DFT results

Within transition-state theory on rev-vdW-DF2//r2SCAN+rVV10 (no better than guessing on published processes), the initial uptake of HfCl4 after the inhibitor pyrrole (100 Pa; a layer with a one-molecule gap in each cell wherever it stays) on bare Cu(111) versus amorphous SiO2 with 4.1 OH per nm² (precursor at 10 Pa) (remark: this method missed its lab check on sticking probabilities; first steps on ideal surfaces, not a film's selectivity; one patch of a glass that a learned potential made; the limits are for a further step that takes 1 s or no time; the slab has a lower form; this approach missed its lab check on selectivity; uptake on Cu(111) is rough; uptake on SiO2 is rough) is found to have a lower limit of log10 r$_{uptake}$(Cu(111)) − log10 r$_{uptake}$(SiO$_2$) at 150 °C of -8.7, a lower limit of log10 r$_{uptake}$(Cu(111)) − log10 r$_{uptake}$(SiO$_2$) at 250 °C of -9.8, a lower limit of log10 r$_{uptake}$(Cu(111)) − log10 r$_{uptake}$(SiO$_2$) at 350 °C of -10.1, an upper bound on log10 of the uptake-rate ratio, Cu(111) to SiO$_2$, at 150 °C of 0.1, an upper bound on log10 of the uptake-rate ratio, Cu(111) to SiO$_2$, at 250 °C of 0.4 and an upper bound on log10 of the uptake-rate ratio, Cu(111) to SiO$_2$, at 350 °C of 0.9.